{"compound": "cubic hafnium mononitride", "space_group": "Fm-3m, cubic", "system": "Cd incorporated on the N sublattice", "method": "optB86b-vdW on r²SCAN geometries", "remark": "not checked against measurements", "dissolution energy of Cd with bulk Cd and N2 as reference states [eV]": 10.28}
{"compound": "interstitial O near the interface of amorphous SiO2 on amorphous InGaZnO4", "system": "1.8 Å into the amorphous SiO2 from interface 1, bonded to 2 Si at charge +2, bonded to 2 Si at charge -2", "method": "r2SCAN", "remark": "one site in one model; includes a wider rearrangement of the stack; the defect moves or rebonds away from this site; not converged with the cell's size; an unsure charge correction; its depth differs with its charge; the same calculation in HSE06 missed its lab check", "ε(+2/0) − E_VBM, a-InGaZnO4 [eV]": 0.23}
{"compound": "clean Ir(111)", "system": "band of the C-C stretch of CH bonded to two C and Pt (the 2nd highest in wavenumber of 3 such; one mode per cell) at the reacting site after the step Pt(MeCp)Me3 → C9H15Pt* + H* (Pt(MeCp)Me3 dissociates at a C-H bond of the ring's methyl), slab model with a cell area of 1.0 nm²", "method": "r²SCAN+rVV10", "remark": "the product may have lower forms", "average bond length for the stretching mode [Å]": 1.424, "Cartesian force constant of the bonded pair projected onto the bond axis [eV/Å²]": 28.4, "contribution of the assigned motion to the band [%]": 43}
{"compound": "Zr-doped wurtzite AlN with Zr on 6.25% of cation sites and charge-compensating vacancies on 2.08% of cation sites", "system": "(0001) film, +1% biaxial strain, Al44Zr3N48 SQS cell, homogeneous polarization switching via the h-BN-like structure", "method": "r²SCAN+rVV10", "volume per cation site at the transition state [Å³]": 19.19, "c/a ratio at the transition state": 1.377, "calculated electronic band gap (at the transition state) [eV]": 2.88}